{"formula": "tetragonal Ba1 Hf2 O6 Ra1", "sg": "P4/mmm", "xc": "HSE06 hybrid DFT", "net magnetization [μB per atom]": 0.00}
{"formula": "Sn2SbSe2I3", "sg": "C2/m", "xc": "r2SCAN+rVV10", "net magnetization [μB per atom]": 0.00}
{"formula": "hexagonal Hg2 K1", "sg": "P-62c", "xc": "r2SCAN meta-GGA", "net magnetization [μB per atom]": 0.00}
{"formula": "tetragonal Bi3 O2 S3", "sg": "I4/mmm", "xc": "r2SCAN+rVV10", "net magnetization [μB per atom]": 0.00}
{"formula": "RhP2", "sg": "Pnnm", "xc": "r2SCAN meta-GGA", "net magnetization [μB per atom]": 0.00}
{"formula": "orthorhombic Mo1 Na2 O4", "sg": "Cmcm", "xc": "r2SCAN meta-GGA", "net magnetization [μB per atom]": 0.00}
{"formula": "orthorhombic B4 Rh1 U1", "sg": "Pbam", "xc": "r2SCAN meta-GGA", "remark": "the magnetic order is undecided", "net magnetization [μB per atom]": 0.00}
{"formula": "orthorhombic Nb5 Si4", "sg": "Cmce", "xc": "r2SCAN meta-GGA", "net magnetization [μB per atom]": 0.00}